DFT results

With DFT-LDA, we obtain for the tetragonal (P42/nmc) phase of Hf0.5Zr0.5O2 doped with Sr on 3.12% of cation sites, with 1.56% of the O sites vacant for charge compensation (in-plane lattice fixed to the polar phase's (111) plane at +2% biaxial strain, most stable orientation of this phase, one Zr16Hf15SrO63 special quasirandom structure) (remark: not checked against measurements; the tetragonal cell is distorted, and is tetragonal only on average) a direction-averaged optical permittivity of 5.30. Calculations on tetragonal ZrO2 (P42/nmc) (in-plane lattice fixed to the polar phase's (011) plane at +2% biaxial strain, most stable orientation of this phase) with DFT-LDA (remark: not checked against measurements; the tetragonal cell is distorted, and is tetragonal only on average; the atoms moved further after the cell was relaxed, which leaves some stress) yield a direction-averaged optical permittivity of 5.31. Calculations on tetragonal (P42/nmc) HfO2 with Y on 12.5% of the cation sites and compensating vacancies on 3.12% of the O sites, with the dopants filling adjacent cation planes in turn, normal to the polar phase's a axis (Hf28Y4O62 cell at its equilibrium lattice parameters) with HSE (remark: not checked against measurements; the tetragonal cell is distorted, and is tetragonal only on average) yield a direction-averaged optical permittivity of 4.32. Calculations on Pca2₁ Hf0.5Zr0.5O2 with In on 12.5% and Ta on 12.5% of the cation sites (σ = 0, single SQS configuration, Hf12Zr12In4Ta4O64) with HSE (remark: not checked against measurements) yield a direction-averaged optical permittivity of 4.59. With DFT-LDA, we obtain for polar orthorhombic (Pca21) ZrO2 with Y on 12.5% of the cation sites, Ti on 6.25% of the cation sites and compensating vacancies on 3.12% of the O sites (stress-free, one quasi-random Zr26Y4Ti2O62 cell) (remark: not checked against measurements; the polar phase is strongly distorted) a direction-averaged optical permittivity of 5.40. Calculations on P21/c monoclinic HfO2 with 12.5% Gd and 6.25% Ge cation-site substitution and 3.12% compensating O-site vacancies (σ = 0, single SQS configuration, Hf26Gd4Ge2O62) with r2SCAN+rVV10 (remark: not checked against measurements; a more distorted form of the stress-free monoclinic phase is lower) yield a direction-averaged optical permittivity of 4.44. Calculations on polar orthorhombic (Pca21) ZrO2 with La on 12.5% of the cation sites, Ce on 6.25% of the cation sites and compensating vacancies on 3.12% of the O sites (stress-free, one quasi-random Zr26La4Ce2O62 cell) with HSE (remark: not checked against measurements; the polar phase is strongly distorted) yield a direction-averaged optical permittivity of 4.64. Calculations on tetragonal Hf0.5Zr0.5O2 (P42/nmc) with cation sites 6.25% occupied by Al and O sites 1.56% vacant for compensation and 3.12% vacant uncompensated (σ = 0, single SQS configuration, Hf15Zr15Al2O61) with r²SCAN (remark: not checked against measurements; the tetragonal cell is distorted, and is tetragonal only on average; the cell is held, and may deform if free; the atoms moved further after the cell was relaxed, which leaves some stress) yield a direction-averaged optical permittivity of 5.14.